monoclinic La8CoRuPd2 (P2/m) | r²SCAN | abs(CQ) for Ru: 44.6 MHz | max. NQR freq. (Ru): 13.3 MHz | palladium electric field gradient (Vzz): -4.31 ×10²¹ V/m² | quadrupole asymmetry parameter for palladium: 0.62 | abs(CQ) for Pd: 68.8 MHz | max. NQR freq. (Pd): 19.4 MHz
orthorhombic ZrCoAl4 (Pmma) | r²SCAN | abs(CQ) for Co: 24.7 MHz | max. NQR freq. (Co): 4.86 MHz
RbSrCdCl5 (C2/c) | r2SCAN+rVV10 | abs(CQ) for Sr: 45.7 MHz | max. NQR freq. (Sr): 7.61 MHz | cadmium electric field gradient (Vzz): 4.21 ×10²¹ V/m² | quadrupole asymmetry parameter for cadmium: 0.74
tetragonal Gd2Zn2SbAsO2 (P4mm) | r²SCAN | abs(CQ) for Sb: 119 MHz | max. NQR freq. (Sb): 35.6 MHz | arsenic electric field gradient (Vzz): 0.03 ×10²¹ V/m² | quadrupole asymmetry parameter for arsenic: 0.00 | abs(CQ) for As: 0.229 MHz | max. NQR freq. (As): 0.115 MHz